First-principles data

Crystal, System, Method, Remark, Result
the aqueous cleavage of the Si-O bond of Si(CH3)2-O in the ring Si(CH3)2O(SiH2O) (a cluster model of a low-k organosilicate) by HF, "3 further explicit waters, etchant at 1 mol/L, associative path", ωB97M-V/C-PCM//B3LYP-D4, this method missed its lab check, "G_rel of the reactant complex (RC) at 25 °C, with the infinitely separated reactants set to zero 26.2 kJ mol⁻¹; Gibbs free energy of the product complex relative to the separated reactants at 25 °C -93.2 kJ mol⁻¹"
aqueous H2O2 with HF oxidizing the Ge-Ge bond of the germanium model cluster Ge(GeH3)3-GeH3, "3 extra explicit H2O, preassociated etchant at 1 mol/L, concerted oxidation", LC-ωPBE-D3(BJ)/SMD//B3LYP-D4, this method missed its lab check, "G_rel of the reactant complex (RC) at 25 °C, with the infinitely separated reactants set to zero 20.0 kJ mol⁻¹; TS free energy vs. isolated reactants (2 new Ge-O bonds, Ge-Ge and O-O cleaved, H transfer) at 25 °C 192.1 kJ mol⁻¹; Gibbs free energy of the product complex relative to the separated reactants at 25 °C -325.8 kJ mol⁻¹"
Si–Si bond cleavage in the silicon cluster model SiH(OH)2-SiH3 by HF2⁻ in the presence of NH4⁺ in aqueous solution, "reactants plus 3 explicit H2O, preformed etchant complex conc. 1 M, associative mechanism", PBE0-D3(BJ)/SMD//B3LYP-D4, this method missed its lab check, "G_rel of the reactant complex (RC) at 25 °C, with the infinitely separated reactants set to zero 10.1 kJ mol⁻¹; activation free energy from the separated reactants to the first transition state (Si–F bond formation) at 25 °C 49.6 kJ mol⁻¹; G_rel of the 1st intermediate (adduct, T = 25 °C, referenced to separated reactants) 35.4 kJ mol⁻¹; Gibbs energy change from the separated reactants to transition state 2 (Si–Si bond scission) at 25 °C 59.9 kJ mol⁻¹; G(INT2) − G(separated reactants) at 25 °C (bond broken, new group on the center) 40.6 kJ mol⁻¹; Gibbs free energy of the product complex relative to the separated reactants at 25 °C -98.5 kJ mol⁻¹"
wet-etch step in which HF in water breaks the Si-O bond of the SiO2 cluster model Si(OH)F2-OSiH3, "1 M etchant, 2 more waters treated explicitly, associative channel", DLPNO-CCSD(T)/CBS//B3LYP-D4 plus ωB97M-V/SMD solvation, this method missed its lab check, "G_rel of the reactant complex (RC) at 25 °C, with the infinitely separated reactants set to zero 22.5 kJ mol⁻¹; Gibbs energy of activation for TS1 measured from the separated reactants (Si-F formation and H transfer, 25 °C) 47.7 kJ mol⁻¹; G_rel of the 1st intermediate (adduct, T = 25 °C, referenced to separated reactants) 28.1 kJ mol⁻¹; second-intermediate free energy referenced to the free reactants (adduct, 25 °C) 33.1 kJ mol⁻¹; ΔG‡ for Si-O bond cleavage via TS3 measured from the separated reactants at 25 °C 36.5 kJ mol⁻¹; Gibbs free energy of the product complex relative to the separated reactants at 25 °C 33.6 kJ mol⁻¹"